WGeSi (I4mm), (110) surface, slab thickness = 6.9 Å by GGA-PBE => DOS within ~0.2 eV of E_F 0.641 states/eV per atom